r2SCAN+rVV10 run on Zr3Si4C3Ge4 (#160) finished: average DOS within approximately ±0.4 eV of the Fermi level = 0.403 states/eV per atom
GGA-PBE run on Cs2NiP2 (Cmcm) finished: cell length a = 6.992 Å, b lattice parameter = 14.74 Å, cell parameter along the c axis = 5.946 Å